formula & system & method & remark & quadrupole coupling C_Q of ¹⁷O [MHz] \\
\hline
a-InGaZnO$_{4}$ & O atom (bonded to 3 In and 1 Ga; 2.61 Å from the defect) at an O vacancy holding one H (charge +1; as H on metal; the missing O was bonded to 1 In and 3 Zn; nearest metals Zn at 1.9 Å, Zn at 2.0 Å, In at 2.0 Å, Zn at 2.8 Å and Zn at 3.3 Å) & LAK on r2SCAN geometries & such values missed their lab check; a learned potential made the glass; includes a lasting rearrangement of the glass & -2.61 \\